Calculated properties

When Ag at the (10-13)[1-210] symmetric tilt grain boundary in hcp Ru (substituting for Ru, 2.25 solute atoms per nm²) is calculated with r²SCAN + Landauer transport (remark: this method missed its lab check on pure metals' clean boundaries; may not be converged), the ΔRA relative to the clean boundary is 0.139 fΩ m², the RA product is 0.458 fΩ m², the 1 − T̄ (T̄ = mean electron transmission probability) is 44.6 % and the area-normalised Landauer conductance, G/A is 0.9743 ×10¹⁵ S/m².

We ran PBEsol + SOC + Landauer transport on O at the asymmetric Σ75 52.2° GB with planes (3 4̄ 0)/(2 1̄1 10) in face-centred cubic Ir (lowest arrangement found, 1.8 solute atoms per nm²) (remark: the same calculation in r2SCAN missed its lab check on pure metals' clean boundaries; the solute changed the boundary's structure) and found that its ΔRA relative to the clean boundary is 0.066 fΩ m², its RA product is 0.678 fΩ m², its mean reflection coefficient for electrons arriving from the (3 4̄ 0) grain is 57.0 %, its mean reflection coefficient for electrons arriving from the (2 1̄1 10) grain is 56.5 % and its area-normalised Landauer conductance, G/A is 0.8371 ×10¹⁵ S/m².

We ran LAK + Landauer transport on W at the [11̄0] Σ19 (331) symmetric tilt GB in fcc Cu (substituting for Cu, 0.9 solute atoms per nm²) (remark: the same calculation in r2SCAN missed its lab check on pure metals' clean boundaries; may not be converged) and found that its ΔRA relative to the clean boundary is 0.284 fΩ m², its RA product is 0.547 fΩ m², its 1 − T̄ (T̄ = mean electron transmission probability) is 38.7 % and its area-normalised Landauer conductance, G/A is 0.7068 ×10¹⁵ S/m².